First-principles data

[DFT-LDA] monoclinic AgLiLu2Te4 (P2/m): calculated band gap = 0.58 eV
[HSE] Rb3K2AgSb2 (R-3m), (11-20) surface, 9.1 Å film: calculated band gap = 0.45 eV
[HSE] Cd3Zn2S5 (C2), (100) surface, 4.5 Å film: calculated band gap = 3.08 eV
[rev-vdW-DF2] trigonal AgCu2 (P-3m1): calculated band gap = 0.00 eV